Computed values

DFT (PBEsol) run on Sb2SrV in I4/mmm, under biaxial strain of -0.5% in the (110) plane finished: strain perpendicular to the (110) plane = 0.382 %